When titanium replacing tin in rutile tin dioxide (charge +1, spin 1/2, about C2v symmetry, nucleus: Sn with 6 O at 2.06 to 2.09 Å, 3.73 Å from the atom with the most spin, mean of 2 alike) is calculated with HSE06 (remark: the isotropic part lacks core polarization), the smallest-magnitude principal value of the ¹¹⁹Sn hyperfine tensor is 14.7 MHz, the intermediate-magnitude principal value of the ¹¹⁹Sn hyperfine tensor is 15.9 MHz and the tin-119 hyperfine tensor eigenvalue with the largest absolute value is 16.1 MHz.